DFT results

At the MACE-MPA-0 (machine-learned potential) level, PdPt2Te3Se3 (space group R3) shows a transverse speed of sound in a polycrystal of 1.631 km/s and an elastic Debye temperature of 189.6 K.